compound & symmetry & functional & result \\
\hline
BaPH & R3m, no. 160 & r²SCAN & Ba c-axis RMS displacement at 298 K 0.111 Å; rms displacement of Ba perpendicular to c at 298 K 0.111 Å; P c-axis RMS displacement at 298 K 0.115 Å; rms displacement of P perpendicular to c at 298 K 0.118 Å; H c-axis RMS displacement at 298 K 0.143 Å; rms displacement of H perpendicular to c at 298 K 0.222 Å \\
CoGaAlO₄ & P4₁22, no. 91 & r²SCAN+U & Co c-axis RMS displacement at 298 K 0.065 Å; rms displacement of Co perpendicular to c at 298 K 0.065 Å; Ga c-axis RMS displacement at 298 K 0.061 Å; rms displacement of Ga perpendicular to c at 298 K 0.060 Å; Al c-axis RMS displacement at 298 K 0.060 Å; rms displacement of Al perpendicular to c at 298 K 0.060 Å \\
GeV₂O₄F₂ & Pnma, no. 62 & r²SCAN+U & rms vibrational amplitude of O in the a direction at 298 K 0.076 Å; u_rms(O) along b at 298 K 0.072 Å; O c-axis RMS displacement at 298 K 0.081 Å; rms vibrational amplitude of F in the a direction at 298 K 0.106 Å; u_rms(F) along b at 298 K 0.095 Å; F c-axis RMS displacement at 298 K 0.097 Å \\
LiMgVO₄ & Cmcm, no. 63 & r²SCAN & rms vibrational amplitude of Li in the a direction at 298 K 0.160 Å; u_rms(Li) along b at 298 K 0.104 Å; Li c-axis RMS displacement at 298 K 0.100 Å; rms vibrational amplitude of Mg in the a direction at 298 K 0.081 Å; u_rms(Mg) along b at 298 K 0.077 Å; Mg c-axis RMS displacement at 298 K 0.074 Å \\
MnSn(PO4)2 & P21/m & r²SCAN+U & rms vibrational amplitude of P in the a direction at 298 K 0.080 Å; u_rms(P) along b at 298 K 0.074 Å; P c-axis RMS displacement at 298 K 0.071 Å; rms vibrational amplitude of O in the a direction at 298 K 0.094 Å; u_rms(O) along b at 298 K 0.097 Å; O c-axis RMS displacement at 298 K 0.093 Å \\
ZnScMo₃O₈ & Cc, no. 9 & r²SCAN+U & rms vibrational amplitude of Mo in the a direction at 298 K 0.066 Å; u_rms(Mo) along b at 298 K 0.065 Å; Mo c-axis RMS displacement at 298 K 0.069 Å; rms vibrational amplitude of O in the a direction at 298 K 0.077 Å; u_rms(O) along b at 298 K 0.078 Å; O c-axis RMS displacement at 298 K 0.084 Å \\
Ba2Ta2TeO10 & Pbca & r²SCAN & rms vibrational amplitude of Te in the a direction at 298 K 0.056 Å; u_rms(Te) along b at 298 K 0.074 Å; Te c-axis RMS displacement at 298 K 0.058 Å; rms vibrational amplitude of O in the a direction at 298 K 0.085 Å; u_rms(O) along b at 298 K 0.093 Å; O c-axis RMS displacement at 298 K 0.091 Å \\
MgZnS₂ & Pmn2₁, no. 31 & r²SCAN & rms vibrational amplitude of S in the a direction at 298 K 0.098 Å; u_rms(S) along b at 298 K 0.097 Å; S c-axis RMS displacement at 298 K 0.100 Å \\
La₂MgRuO₆ & R-3, no. 148 & r²SCAN & O c-axis RMS displacement at 298 K 0.103 Å; rms displacement of O perpendicular to c at 298 K 0.088 Å \\
chalcopyrite CuInS2 & I-42d & r²SCAN & Cu c-axis RMS displacement at 298 K 0.128 Å; rms displacement of Cu perpendicular to c at 298 K 0.132 Å; In c-axis RMS displacement at 298 K 0.103 Å; rms displacement of In perpendicular to c at 298 K 0.104 Å; S c-axis RMS displacement at 298 K 0.100 Å; rms displacement of S perpendicular to c at 298 K 0.099 Å \\
NbMnP & Pnma, no. 62 & r²SCAN & rms vibrational amplitude of P in the a direction at 298 K 0.061 Å; u_rms(P) along b at 298 K 0.058 Å; P c-axis RMS displacement at 298 K 0.064 Å \\
Y₂MgZrO₆ & P2₁/c, no. 14 & r²SCAN & rms vibrational amplitude of Y in the a direction at 298 K 0.071 Å; u_rms(Y) along b at 298 K 0.064 Å; Y c-axis RMS displacement at 298 K 0.079 Å; rms vibrational amplitude of Mg in the a direction at 298 K 0.070 Å; u_rms(Mg) along b at 298 K 0.067 Å; Mg c-axis RMS displacement at 298 K 0.069 Å \\